orthorhombic boron thiophosphate (BPS4) [I222, orthorhombic] by r2SCAN+rVV10 -> bulk over shear modulus 2.04, longitudinal sound speed 3.88 km/s, transverse sound speed 2.11 km/s, mean sound speed 2.36 km/s, Debye temperature 252 K, minimum lattice thermal conductivity 0.58 W/(m K)
K3PbPu3Se8 [R-3m] by r2SCAN+rVV10 -> electrons per atom (filled shells, Pu 5f) 5.1, band centre from the Fermi level (filled shells, Pu 5f) -1.47 eV, electrons per atom (filled shells, Se 4p) 4.6, band centre from the Fermi level (filled shells, Se 4p) -2.19 eV
Nb3CS3 [P21/m] by DFT-r2SCAN -> elastic constant (C11) 196 GPa, elastic constant (C12) 76.9 GPa, elastic constant (C13) 43.0 GPa, elastic constant (C22) 241 GPa, elastic constant (C23) 35.8 GPa, elastic constant (C33) 205 GPa
hexagonal Zn3Pt2Sc [P6/mmm, hexagonal] by DFT-r2SCAN -> interband ε2 (0.5 eV) 41, interband ε2 (0.75 eV) 19, interband ε2 (1 eV) 18, interband ε2 (1.25 eV) 20, interband ε2 (1.5 eV) 13, interband ε2 (2 eV) 6.9
orthorhombic Bi2FrF7 [Cmmm, orthorhombic] by r2SCAN + spin-orbit coupling -> r2SCAN gap with the coupling 3.16 eV
orthorhombic C7H9Br4NTi [Aea2, orthorhombic] by r2SCAN + spin-orbit coupling -> valence spin splitting 14 meV, valence spin splitting coefficient α 0.15 eV Å, conduction spin splitting 8 meV
hexagonal AlMn3Hf2 [P6_3/mmc, hexagonal] by DFT-r2SCAN -> colour CIELAB (L*) 79, colour CIELAB (a*) 1, colour CIELAB (b*) 1, colour CIELAB (C*) 2
monoclinic Fe3O4F2 [C2/m, monoclinic] by r2SCAN+U -> mean Bader basin volume (Fe) 7.4 Å³, mean Bader basin volume (O) 12.5 Å³, mean Bader basin volume (F) 11.7 Å³